In2Ga3AlAs6 [C2], C2 order with 36% unlike pairs by DFT (r2SCAN) -> density ρ 5.160 g/cm^3, mean NN distance 2.491 Å, a-axis lattice constant 11.62 Å, unit-cell parameter b 11.64 Å, cell length c 9.177 Å, conventional unit cell angle β 108.5 deg
tetragonal CdLi2MgP2 [P-4m2, #115] by PBEsol+D3(BJ) -> conduction-band effective mass 0.31 m₀
rhombohedral CrS2Sn [R-3m, #166], parallel spins by DFT (r2SCAN) -> mean atomic volume 21.0 Å³/atom
ScCrW4 [Cm], at 6 GPa by DFT (r2SCAN) -> a-axis lattice constant 10.01 Å, unit-cell parameter b 3.106 Å, cell length c 6.283 Å, density ρ 14.94 g/cm^3, mean NN distance 2.639 Å, minimum first-shell distance around Sc 2.740 Å
BaRa2Ga3Si3H3 [R3], on the lattice of BaRa2Al3Si3H3 by PET-MAD-S 1.6 (machine-learned potential) -> G_Hill 27.45 GPa, E_Hill 67.59 GPa, single-crystal elastic constant C11 89.42 GPa, single-crystal elastic constant C12 16.83 GPa, single-crystal elastic constant C13 26.80 GPa, single-crystal elastic constant C33 60.39 GPa
tetragonal Ga2STe [P4/mmm, #123], pressure: 2 GPa by PET-OMAD-S (machine-learned potential) -> mean atomic volume 20.6 Å³/atom
tetragonal AlBa2Zn7 [P-4m2, #115] by DFT-PBEsol (remark: doubtful: the k-mesh, or the interpolation on it, may be too coarse) -> a-axis lattice constant 4.430 Å, cell length c 10.80 Å
hexagonal Li3Sb [P63/mmc, #194], +3.6% biaxial strain parallel to (0001) by DFT-PBEsol -> strain energy 12.29 meV per atom, mean biaxial stress (tension positive) 2.790 GPa
orthorhombic BeLi2SiTe4 [Ama2, #40] by DFT (r2SCAN) (remark: doubtful: it relaxed to a cell whose proportions differ from the given one's by over 8%) -> energy relative to the I-4 ordering 138.3 meV per atom
monoclinic C8H6O2 [P21/c, #14] by PBE0 -> calculated energy band gap 4.38 eV
monoclinic CdPb2Se4Zn [Pm, #6] by hybrid DFT (HSE06) -> calculated energy band gap 1.95 eV
URuB4 [Cmmm], +2% uniaxial strain along [001] by r²SCAN+rVV10 -> mean atomic volume 10.1 Å³/atom